Calculated properties

1. GeO8TiZr2 (Cm, no. 8), biaxially strained by +3% in the (100) plane: LDA energy relative to the unstrained cell 15.26 meV/atom, mean in-plane stress, positive in tension 6.120 GPa
2. GeSi (R-3m, no. 166), biaxially strained by +1% in the (0001) plane: SevenNet-l3i5 (machine-learned potential) energy relative to the unstrained cell 2.204 meV/atom, mean in-plane stress, positive in tension 1.589 GPa
3. BaSrHgAs2 (P3m1), +4.5% uniaxial strain along [1-100]: PET-MAD-S 1.6 (machine-learned potential) energy relative to the unstrained cell 8.398 meV/atom, uniaxial stress, positive in tension 1.898 GPa
4. C4Si3Sn (P-43m, no. 215), ε_[111] = +0.8%, uniaxial: LDA energy relative to the unstrained cell 0.980 meV/atom, uniaxial stress, positive in tension 3.536 GPa